| Crystal | Space group | Case | Method | Remark | Result |
|---|---|---|---|---|---|
| AlN | - | As_N center, neutral, 1e20 defects/cm³ | HSE06 (partly with r²SCAN force constants) + T-matrix and Boltzmann transport | the same calculation in r2SCAN missed its lab check | defect contribution to the mean phonon scattering rate at 2 THz 1.6 ns⁻¹; defect contribution to the mean phonon scattering rate at 3 THz 23 ns⁻¹; defect contribution to the mean phonon scattering rate at 4 THz 390 ns⁻¹; defect contribution to the mean phonon scattering rate at 6 THz 97 ns⁻¹; defect contribution to the mean phonon scattering rate at 8 THz 110 ns⁻¹; defect contribution to the mean phonon scattering rate at 12 THz 120 ns⁻¹ |
| CuAl2 | I4/mcm | suspended 0.6 nm diameter [100]-oriented nanowire, 12 atoms per repeat, as Al8Cu4, 300 K, current along the wire | RPBE on rescaled r²SCAN geometries | not checked against measurements; partly reconstructed from the ideal cut | ballistic conductance at -0.2 eV relative to the Fermi level 2.89 G₀; ballistic conductance at -0.1 eV relative to the Fermi level 3.22 G₀; ballistic conductance at +0.1 eV relative to the Fermi level 2.91 G₀; ballistic conductance at +0.2 eV relative to the Fermi level 3.87 G₀ |